Q: What does r2SCAN meta-GGA give for MgPt₆Bi (space group P4/mmm)?
A: The ε″ (interband, 0.5 eV) is 27, the ε″ (interband, 0.75 eV) is 29, the ε″ (interband, 1 eV) is 36, the ε″ (interband, 1.25 eV) is 45, the ε″ (interband, 1.5 eV) is 39 and the ε″ (interband, 2 eV) is 33.

Task: estimate the r2SCAN meta-GGA result for Sr2Pt5Au5 (space group Pmmm).
Answer: volume-specific absorption cross-section σ_abs/V of a small sphere in H₂O (400–700 nm) 17 μm²/μm³ and volume-specific absorption cross-section σ_abs/V of a small sphere in H₂O (700–1350 nm) 4.4 μm²/μm³

Q: What does r2SCAN shifted to the HSE06 gap give for gadolinium oxycarbonate (space group Ama2)?
A: The static refractive index n(0) is 1.87, the electronic contribution to the dielectric constant is 3.49, the real part of the complex refractive index at 589 nm is 1.89, the Δn (long-wavelength limit) is 0.065, the birefringence Δn at 589 nm is 0.067 and the νd is 51.

Q: What does r2SCAN meta-GGA give for Ag₃MgF₆ (space group P2₁/c)?
A: The calculated band gap Eg is 0.30 eV.